We ran GGA-PBEsol on the monoclinic Ga1 Mo1 O3 (001) surface in C2/c (7.8 Å film) (remark: not the ground state) and found that its surface energy γ is 0.52 J/m².
When Ag substituting for Zn in CdHg2ZnTe4 in P-42m (1 in 4) is calculated with HSE06 hybrid DFT (remark: doubtful: it includes the strain energy of another functional's geometry), the substitution energy is 1.37 eV.
When orthorhombic Cd2 Hg1 Se2 Te1 in Imm2 is calculated with PET-OMAD-S (machine-learned potential), the formation energy is -0.39 eV/atom.
We ran r2SCAN+SOC on the Ta_Hf defect (12-fold site) in trigonal As2 Hf6 V1 in P31m (1 in 18) (remark: doubtful: it includes the strain energy of another functional's geometry) and found that its substitution energy is 0.13 eV.
We ran vdW-DF-cx on the In_W defect in monoclinic O4 Sr1 W1 in C2/c (1 in 4) and found that its calculated widest DOS gap near the Fermi level EF is 3.516 eV and its calculated E_gap (HOMO-LUMO) is 0.039 eV.
When the tetragonal Al1 Au2 Ca1 Ga1 (100) surface in I-4m2 (4.1 Å film) is calculated with GGA-PBEsol, the surface energy γ is 1.12 J/m².
When the B_Li defect in ilmenite LiNbO3 (12.5% B) is calculated with HSE06 hybrid DFT, the calculated widest DOS gap near the Fermi level EF is 4.449 eV and the calculated E_gap (HOMO-LUMO) is 0.788 eV. In the lab, undoped LiNbO3 (R3c) shows a band gap of 4.0 eV (approximate).
We ran PET-MAD-S 1.6 (machine-learned potential) on Hf3NbAl2 in P-3m1 and found that its C44 is 49.04 GPa, its ν_VRH is 0.294, its aggregate compressional wave velocity VP is 4.433 km s⁻¹, its aggregate shear-wave velocity VS is 2.395 km s⁻¹ and its θD from the mean sound velocity is 298.1 K.
We ran vdW-DF3-opt1 on the In_Si defect (site 2 of 2) in rhombohedral C5 Si2 Ti1 W2 in R3m (1 in 8) (remark: doubtful: it includes the strain energy of another functional's geometry) and found that its substitution energy is 2.25 eV.
We ran r2SCAN+D3(BJ)-ATM on the tetragonal zircon BiVO4 (100) surface (7.3 Å film) and found that its E_vac − E_VBM is 7.67 eV.
When the rhombohedral C2 Hf3 N2 Zr1 (11-20) surface in R3m (6.5 Å film) is calculated with HISS, the calculated E_gap is 0.00 eV.
We ran EAM (force field) on Co4Pt3 in I4/mmm and found that its G_VRH is 61.63 GPa, its Young's modulus (Voigt–Reuss–Hill average) is 168.2 GPa, its C11 is 325.6 GPa, its C12 is 163.7 GPa, its C13 is 189.4 GPa and its C33 is 202.1 GPa.
We ran GGA-PBEsol on the V_P[0] defect in tetragonal P2 Ru2 Yb1 in I4/mmm (25-atom cell, from the pure elements) and found that its formation energy is 4.48 eV.
We ran GGA-PBEsol on a (11-20) film of GdCuO2 (about 7 Å thick (on the ordered crystal's own axes), with La for the outermost Gd) and found that its CBM depth below vacuum is 1.32 eV.
We ran PBEsol+DMFT on the B_i[0] defect in orthorhombic Ni5 Si1 in Pmmn (24-atom cell) and found that its maximum dynamically screened moment of a d shell in the paramagnetic state is 0.141 μB and its max. instantaneous d moment is 1.017 μB.
When SrGaF5 in C2/c is calculated with HSE06 hybrid DFT, the calculated E_gap is 8.25 eV.